DFT results

TaI3F6 (C2) / r²SCAN+D4 / formation energy: -2.28 eV/atom
PtSbS (P2_13) / r²SCAN+rVV10 / formation energy: -0.47 eV/atom
RbSn2F5 (I4/mmm) / r²SCAN+rVV10 / formation energy: -2.62 eV/atom
SrNi2Si (Pmmn) / r²SCAN+rVV10 / formation energy: -0.50 eV/atom
CdZnSi2As4 (P222_1) / HSE / formation energy: -0.23 eV/atom
Li2CaSiO4 (Cm) / GGA-PBEsol / formation energy: -2.74 eV/atom
Na3Y(BO3)2 (P2_12_12_1) / r²SCAN / formation energy: -2.69 eV/atom
CdGeP2S6 (P3) / r²SCAN+D4 / formation energy: -0.35 eV/atom
Ti3Sn4Ge2F24 (P2_1/c) / rev-vdW-DF2 / formation energy: -2.87 eV/atom
ScSe (P6_3/mmc) / r²SCAN+rVV10 / formation energy: -1.76 eV/atom
Hg2SCN (P-1) / r²SCAN+D4 / formation energy: 0.22 eV/atom
KTl3PbS3 (Cc) / r²SCAN / formation energy: -0.63 eV/atom
SeOF2 (Pca21) / r²SCAN+rVV10 / formation energy: -1.45 eV/atom
USnTe (P4/nmm) / r²SCAN+rVV10 / formation energy: -0.75 eV/atom
NaAg4Sb2 (R-3m) / r²SCAN / formation energy: -0.12 eV/atom
Föppl-structure Li2O2 / r²SCAN / formation energy: -1.53 eV/atom [experiment: formation enthalpy -151.9 kcal/mol, or -1.647 eV/atom (298 K)]